Simulation summary

Task: estimate the PBE+D3 result for an isolated sheet of rhombohedral TlGaSeTe in R3m, rhombohedral (1 layer) (remark: doubtful: it includes the strain energy of another functional's geometry).
Answer: cleavage energy 0.30 J m-2